Task: estimate the GAM result for Mo3WSe12 in R-3.
Answer: energy relative to the composition-weighted average of WSe3 and MoSe3 in their Im-3 forms 0.721 meV atom⁻¹

Q: What does GAM give for MoWSe6 in C2/m?
A: The energy relative to the composition-weighted average of WSe3 and MoSe3 in their Im-3 forms is 0.976 meV atom⁻¹.